Within DFT-r2SCAN, YSb3O9 (P21/m) is found to have a volume of 12.2 Å³ per atom.
A substitutionally disordered alloy of Nb0.222Ta0.778S3 (P21/m, monoclinic) was studied in r2SCAN+rVV10, where its volume equals 18.8 Å³ per atom.
A substitutionally disordered alloy of Hg0.733Ti0.267Se (F-43m, cubic) was studied in r2SCAN+rVV10 (remark: The cell didn't keep the structure that is given, since its atoms moved up to 1.5 Å from their sites, so its values are those of a distorted form), where its volume equals 27.8 Å³ per atom.
Ba4Te3 (R-3m, rhombohedral) was studied in r2SCAN+rVV10, where its volume equals 48.2 Å³ per atom.
Within r2SCAN+U, a substitutionally disordered alloy of BiFe0.25Al0.75O3 (R3c, rhombohedral) is found to have a volume of 11.5 Å³ per atom.
CaLaRh (P3m1, trigonal) was studied in r2SCAN+rVV10, where its volume equals 31.8 Å³ per atom.
Within DFT-r2SCAN, a substitutionally disordered alloy of CuGa0.75B0.25S2 (I-42d, tetragonal) is found to have a volume of 17.4 Å³ per atom.
Within DFT-r2SCAN, a substitutionally disordered alloy of Ca3Ge0.381Sn0.619O (Pm-3m, cubic) is found to have a volume of 21.8 Å³ per atom.